Simulation summary

Task: estimate the DFT-LDA result for Fe substituting for Pt (next to 6 Se) in Sn2Pt2S3Se5 (P3m1) (1 in 6).
Answer: density of states within about 0.4 eV of the Fermi level 0.273 states/eV per atom, spin polarisation near the Fermi level -29.47 %, net spin moment of the cell 1.847 μB and largest spin moment on one atom 1.762 μB

Q: What does DFT (r2SCAN) give for a neutral Sn-on-Ge antisite in GeSi2C2Sn (P63mc) (36-atom cell)?
A: The density of states within about 0.4 eV of the Fermi level is 0.142 states/eV per atom.

Q: What does hybrid DFT (HSE06) give for Ge_C (site 2 of 4) in TiNb₇Al₄C₄ (P3m1) (6.25% Ge-doped)?
A: The density of states within about 0.4 eV of the Fermi level is 0.290 states/eV per atom.

Q: What does DFT (PBEsol) give for TiCr₂Pt₉ (P4/mmm)?
A: The density of states within about 0.4 eV of the Fermi level is 0.865 states/eV per atom, the spin polarisation near the Fermi level is 52.94 % and the largest spin moment on one atom is 2.830 μB.

Task: estimate the HSE12 result for In substituting for Nb (site 2 of 2) in NbSe2 (P63/mmc) (1 in 12).
Answer: density of states within about 0.4 eV of the Fermi level 0.457 states/eV per atom

Q: What does HISS give for Bᵢ (q = 0) in ZrCu₃ (C2/m) (simulation box of 36 atoms)?
A: The density of states within about 0.4 eV of the Fermi level is 0.555 states/eV per atom.

Task: estimate the DFT (r2SCAN) result for Hf2ZrAgN (P4/mmm).
Answer: density of states within about 0.4 eV of the Fermi level 0.486 states/eV per atom

Q: What does HSE12s give for Hf_Ti (14-fold site) in Ti₄Ru₅Al (P4/mmm) (5% Hf-doped)?
A: The density of states within about 0.4 eV of the Fermi level is 0.192 states/eV per atom.

Task: estimate the DFT (r2SCAN) result for V_Si (q = 0) in Ir₇Si (Fm3̄m) (simulation box of 32 atoms) (remark: doubtful: the k-mesh, or the interpolation on it, may be too coarse).
Answer: density of states within about 0.4 eV of the Fermi level 0.809 states/eV per atom

Q: What does DFT (PBEsol) give for Sn_Al in MgAlB₄ (P6/mmm) (sublattice concentration 1/4)?
A: The density of states within about 0.4 eV of the Fermi level is 0.101 states/eV per atom.

Q: What does DFT (r2SCAN) give for Hf2TaNb3C6 (P-3m1)?
A: The density of states within about 0.4 eV of the Fermi level is 0.308 states/eV per atom.

Task: estimate the revTPSS result for Ti2ZnN (P63/mmc).
Answer: density of states within about 0.4 eV of the Fermi level 0.537 states/eV per atom

Task: estimate the DFT (PBEsol) result for RuAgO3 (Pmmm).
Answer: density of states within about 0.4 eV of the Fermi level 0.602 states/eV per atom

Task: estimate the DFT-LDA result for V_As (q = 0) (site 2 of 2) in Y₄As₃Te (P6₃/mmc) (simulation box of 48 atoms).
Answer: density of states within about 0.4 eV of the Fermi level 0.308 states/eV per atom

Q: What does DFT (r2SCAN) give for Na_Ca in SrCaSi₄ (P3̄m1) (sublattice concentration 1/4)?
A: The density of states within about 0.4 eV of the Fermi level is 0.170 states/eV per atom.

Task: estimate the DFT (PBEsol) result for Cd_Au in Pd₂AuIn (P4/mmm) (sublattice concentration 1/8).
Answer: density of states within about 0.4 eV of the Fermi level 0.218 states/eV per atom

Task: estimate the r²SCAN-L result for La₅GeSe₄ (I4/m).
Answer: density of states within about 0.4 eV of the Fermi level 0.508 states/eV per atom

Q: What does SOGGA give for Y6Ga2Al (P-62m)?
A: The density of states within about 0.4 eV of the Fermi level is 1.307 states/eV per atom.

Task: estimate the DFT-LDA result for Ga_Si (q = 0) (site 3 of 3) in Sr₂Pt₃GaSi₄ (P4̄m2) (simulation box of 30 atoms).
Answer: density of states within about 0.4 eV of the Fermi level 0.375 states/eV per atom

Task: estimate the DFT (PBEsol) result for V_In (q = 0) (site 1 of 2) in Ag₁₅In₄Sn (P4/mmm) (simulation box of 40 atoms).
Answer: density of states within about 0.4 eV of the Fermi level 0.301 states/eV per atom

Task: estimate the r²SCAN+rVV10 result for V_Ag (q = 0) (site 1 of 2) in FeAg₂ZnO₄ (P2/m) (simulation box of 32 atoms).
Answer: density of states within about 0.4 eV of the Fermi level 0.215 states/eV per atom, spin polarisation near the Fermi level 48.01 %, net spin moment of the cell 15.01 μB and largest spin moment on one atom 3.165 μB

Q: What does mBEEF give for Zn_Al in MnAl₂Si (P6₃/mmc) (sublattice concentration 1/16)?
A: The density of states within about 0.4 eV of the Fermi level is 0.491 states/eV per atom.

Task: estimate the WC result for Fe_Co in CoAg₄Al₃ (Pmm2) (sublattice concentration 1/4).
Answer: density of states within about 0.4 eV of the Fermi level 0.463 states/eV per atom, spin polarisation near the Fermi level -17.76 %, net spin moment of the cell 3.271 μB and largest spin moment on one atom 2.358 μB

Task: estimate the r²SCAN+SOC result for Al_Ga (4-fold site) in ScIr₂Ga₇ (Fmmm) (sublattice concentration 1/21).
Answer: density of states within about 0.4 eV of the Fermi level 0.391 states/eV per atom

Q: What does DFT-LDA give for In substituting for Au in Ni2AuSe3 (P-3m1) (1 in 6)?
A: The density of states within about 0.4 eV of the Fermi level is 0.340 states/eV per atom.

Task: estimate the GAM result for PdNi3GeSi3 (Pm).
Answer: density of states within about 0.4 eV of the Fermi level 0.315 states/eV per atom

Task: estimate the vdW-DF3-opt1 result for Nb₄Pt₅ (I4/mmm).
Answer: density of states within about 0.4 eV of the Fermi level 0.947 states/eV per atom

Q: What does DFT (PBEsol) give for Ge_In in indium bismuthide (InBi) (P4/nmm) (sublattice concentration 1/16)?
A: The density of states within about 0.4 eV of the Fermi level is 0.362 states/eV per atom.

Q: What does DFT (PBEsol) give for Zr_Ta (q = 0) (site 2 of 2) in ZrTa₃C₄ (I4/mmm) (simulation box of 40 atoms)?
A: The density of states within about 0.4 eV of the Fermi level is 0.286 states/eV per atom.

Task: estimate the HISS result for IrPtSn₄ (P4/mmm) (remark: doubtful).
Answer: density of states within about 0.4 eV of the Fermi level 0.230 states/eV per atom

Task: estimate the DFT (r2SCAN) result for Lu_Y (next to 4 Pt and 8 Si) in Y₂PtSi₃ (Fmmm) (sublattice concentration 1/8).
Answer: density of states within about 0.4 eV of the Fermi level 0.328 states/eV per atom

Q: What does DFT (PBEsol) give for PdNi₇ (Fm3̄m)?
A: The density of states within about 0.4 eV of the Fermi level is 1.514 states/eV per atom, the spin polarisation near the Fermi level is -63.55 % and the largest spin moment on one atom is 0.720 μB.